DFT results

Task: estimate the r2SCAN+rVV10 result for wurtzite-phase GaN (single-domain (0001) epitaxial film, +1% in-plane biaxial strain) (remark: not checked against measurements).
Answer: piezoelectric stress constant e33 0.90 C/m², piezoelectric stress constant e31 -0.34 C/m², piezoelectric stress constant e15 -0.26 C/m² and effective piezoelectric stress coefficient e31,f of a clamped film -0.57 C/m²

Task: estimate the DFT-r2SCAN result for HfO2 (polar orthorhombic, No. 29) doped with Al and V on 3.12% and 3.12% of the cation sites respectively (stress-free, one Hf30AlVO64 SQS, monodomain, 1 = long axis, 3 = polarization direction with fluorite as the nonpolar reference) (remark: not checked against measurements).
Answer: piezoelectric stress constant e33 -1.59 C/m², piezoelectric stress constant e31 -2.92 C/m², piezoelectric stress constant e32 -1.69 C/m², piezoelectric stress constant e15 -0.62 C/m² and piezoelectric stress constant e24 0.77 C/m²

Q: What does DFT-PBEsol give for wurtzite GaN with Mg on 8.33% of the cation sites and Si on 8.33% of the cation sites ((0001) film at 0% biaxial strain, one quasi-random Ga40Mg4Si4N48 cell, single domain) (remark: not checked against measurements)?
A: The piezoelectric stress constant e33 is 0.78 C/m², the piezoelectric stress constant e31 is -0.44 C/m², the piezoelectric stress constant e15 is -0.30 C/m² and the effective piezoelectric stress coefficient e31,f of a clamped film is -0.65 C/m².

Q: What does DFT-PBEsol give for polar Pca2₁ Hf0.5Zr0.5O2 containing Ba on 3.12% of cation sites together with compensating O-site vacancies on 1.56% of O sites ((001) film, -3% biaxial strain, Zr16Hf15BaO63 SQS cell, single domain, axis 1 = long axis, axis 3 ∥ P (fluorite reference)) (remark: not checked against measurements; functionals disagree widely)?
A: The piezoelectric stress constant e33 is -0.62 C/m².

Q: What does DFT-PBEsol give for La-doped wurtzite AlN with La on 16.7% of cation sites ((0001) film, -2% biaxial strain, one Al40La8N48 SQS, single-domain) (remark: not checked against measurements)?
A: The piezoelectric stress constant e33 is 1.02 C/m², the piezoelectric stress constant e31 is -0.73 C/m², the piezoelectric stress constant e15 is -0.74 C/m² and the effective piezoelectric stress coefficient e31,f of a clamped film is -1.08 C/m².

Task: estimate the r2SCAN+rVV10 result for polar orthorhombic (Pca21) HfO2 with Gd on 6.25% of the cation sites and compensating vacancies on 1.56% of the O sites ((111) film at -3% biaxial strain, one quasi-random Hf30Gd2O63 cell, single domain, axis 1 the long one and 3 along the polarization as counted from fluorite) (remark: not checked against measurements).
Answer: piezoelectric stress constant e33 -2.07 C/m², piezoelectric stress constant e31 -0.87 C/m², piezoelectric stress constant e32 -1.66 C/m², piezoelectric stress constant e15 -0.09 C/m² and piezoelectric stress constant e24 0.77 C/m²

Task: estimate the DFT-PBEsol result for wurtzite GaN with Be on 4.17% of the cation sites and Ti on 4.17% of the cation sites (stress-free, one quasi-random Ga44Be2Ti2N48 cell, single domain) (remark: not checked against measurements).
Answer: piezoelectric stress constant e33 0.74 C/m², piezoelectric stress constant e31 -0.38 C/m², piezoelectric stress constant e15 -0.25 C/m² and effective piezoelectric stress coefficient e31,f of a clamped film -0.58 C/m²

Q: What does DFT-HSE06 give for polar orthorhombic (Pca21) Hf0.5Zr0.5O2 with Al on 6.25% of the cation sites, Ce on 3.12% of the cation sites and compensating vacancies on 1.56% of the O sites (stress-free, one quasi-random Zr15Hf14Al2CeO63 cell, single domain, axis 1 the long one and 3 along the polarization as counted from fluorite) (remark: not checked against measurements)?
A: The piezoelectric stress constant e33 is -1.48 C/m², the piezoelectric stress constant e31 is -1.69 C/m², the piezoelectric stress constant e32 is -1.49 C/m², the piezoelectric stress constant e15 is -0.23 C/m² and the piezoelectric stress constant e24 is 0.70 C/m².

Task: estimate the DFT-PBEsol result for polar orthorhombic (Pca21) Hf0.5Zr0.5O2 with uncompensated vacancies on 3.12% of the O sites (stress-free, one quasi-random Hf16Zr16O62 cell, single domain, axis 1 the long one and 3 along the polarization as counted from fluorite) (remark: not checked against measurements).
Answer: piezoelectric stress constant e33 -1.75 C/m², piezoelectric stress constant e31 -1.34 C/m², piezoelectric stress constant e32 -1.52 C/m², piezoelectric stress constant e15 -0.21 C/m² and piezoelectric stress constant e24 0.72 C/m²

Q: What does DFT (LDA) give for polar orthorhombic (Pca21) Hf0.5Zr0.5O2 with Mg on 3.12% of the cation sites and compensating vacancies on 1.56% of the O sites (stress-free, one quasi-random Zr16Hf15MgO63 cell, single domain, axis 1 the long one and 3 along the polarization as counted from fluorite) (remark: not checked against measurements)?
A: The piezoelectric stress constant e33 is -1.44 C/m², the piezoelectric stress constant e31 is -1.00 C/m², the piezoelectric stress constant e32 is -1.47 C/m², the piezoelectric stress constant e15 is -0.15 C/m² and the piezoelectric stress constant e24 is 0.75 C/m².

Q: What does DFT-r2SCAN give for Y-doped wurtzite GaN with Y on 33.3% of cation sites ((0001) film, +1% biaxial strain, one Ga32Y16N48 SQS, single-domain) (remark: not checked against measurements)?
A: The piezoelectric stress constant e33 is 1.98 C/m², the piezoelectric stress constant e31 is -0.61 C/m², the piezoelectric stress constant e15 is -0.28 C/m² and the effective piezoelectric stress coefficient e31,f of a clamped film is -1.66 C/m².

Q: What does r2SCAN+rVV10 give for Lu-doped wurtzite Al0.67Sc0.33N with Lu on 2.08% of cation sites (zero pressure, one Al31Sc16LuN48 SQS, single-domain state) (remark: not checked against measurements)?
A: The piezoelectric stress constant e33 is 2.56 C/m², the piezoelectric stress constant e31 is -0.74 C/m², the piezoelectric stress constant e15 is -0.24 C/m² and the effective piezoelectric stress coefficient e31,f of a clamped film is -2.44 C/m².